{"formula": "Mg2Sc2Te5 (magnesium scandium telluride)", "sg": "R3m, No. 160", "xc": "r2SCAN+rVV10", "E_form [eV/atom]": -1.23}
{"formula": "YAu3O3", "sg": "C2", "xc": "DFT-r2SCAN", "mean atomic volume [A^3/atom]": 14.9}
{"formula": "Co2CuGe3 (cobalt copper germanide)", "sg": "P2_1, No. 4", "xc": "DFT-r2SCAN", "E_form [eV/atom]": 0.12}
{"formula": "AgCo2O4 (silver cobalt oxide)", "sg": "Pmmn, No. 59", "xc": "r2SCAN+U", "mean atomic volume [A^3/atom]": 11.2}
{"formula": "ErCoGe (erbium cobalt germanide)", "sg": "P-62m, No. 189", "xc": "DFT-r2SCAN", "mean atomic volume [A^3/atom]": 17.6}
{"formula": "Ti3As2O9", "sg": "P21", "case": "no spin", "xc": "r2SCAN+U+rVV10", "mean atomic volume [A^3/atom]": 12.8}
{"formula": "NiAs-type FeSb", "xc": "DFT-r2SCAN", "largest local moment [μ_B]": 2.51, "saturation magnetization [T]": 0.00, "magnitude of the spin polarisation of the Fermi-level density of states [%]": 0.00, "energy of the lowest non-ferromagnetic order relative to the ferromagnetic state [meV per magnetic atom]": -65}
{"formula": "Y2Cr2S5", "sg": "P21/c", "xc": "r2SCAN+rVV10", "E_form [eV/atom]": -1.72}
{"formula": "B2AsP", "sg": "I-42d, No. 122", "xc": "r2SCAN+rVV10", "K0 [GPa]": 158}
{"formula": "Cs4SnGe8 (cesium tin germanide)", "sg": "I4mm, No. 107", "xc": "DFT-r2SCAN", "mass density [g/cm³]": 4.07, "ΔE vs. competing phases [meV atom⁻¹]": 39, "energy of cohesion [eV/atom]": 3.03}
{"formula": "TaMn2Fe6 intermetallic", "sg": "Cmc2_1, No. 36", "xc": "DFT-r2SCAN", "K0 [GPa]": 152}
{"formula": "Mg2(SO4)S", "sg": "Pna2_1, No. 33", "xc": "DFT-r2SCAN", "mass density [g/cm³]": 2.31, "ΔE vs. competing phases [meV atom⁻¹]": 115, "energy of cohesion [eV/atom]": 4.52}
{"formula": "Th5Co2Pd13 intermetallic", "sg": "C2/m, No. 12", "xc": "DFT-r2SCAN", "G-modulus [GPa]": 55, "elastic modulus (E) [GPa]": 147}
{"formula": "Ba2Mn2O5 (barium manganese oxide)", "sg": "P1, No. 1", "xc": "DFT-r2SCAN", "mass density [g/cm³]": 5.83, "energy of cohesion [eV/atom]": 5.29}
{"formula": "Mn3ReN4 (manganese rhenium nitride)", "sg": "P-43m, No. 215", "xc": "DFT-r2SCAN", "K0 [GPa]": 125}
{"formula": "HfZr3O (hafnium zirconium oxide)", "sg": "P1, No. 1", "xc": "a learned potential, Reuss's bound at 300 K, on a structure that the potential relaxed and DFT didn't", "MLFF Reuss bound on the bulk modulus at T = 300 K [GPa]": 130.2}